Compound & Space group & Case & Functional & Result \\
\hline
InSe & R3m & ultrathin sheet, 3-layer stack & PBE+D3(BJ) & average nearest-neighbor distance ⟨d_NN⟩ 2.656 Å; thickness between the outermost atoms 21.98 Å; average layer-to-layer distance 8.305 Å \\
TiS2 & P4_2/mnm & - & PBEsol & electronic DOS in a window of about ±0.4 eV centered on the Fermi energy 0.224 states/eV per atom \\
RuBr3 & P6_3/mcm & neutral interstitial ruthenium (Ru_i), (0001)-oriented, in-plane biaxial strain of +1.2%, supercell size 24 atoms & rev-vdW-DF2 & maximum atomic displacement in the host lattice 0.152 Å \\
Fe2CoNi2 & Cm & - & MACE-MPA-0 (machine-learned potential) & modulus of rigidity (Hill average) 73.47 GPa; aggregate Young's modulus Y (VRH) 192.7 GPa; isotropic Poisson ratio (VRH) 0.311 \\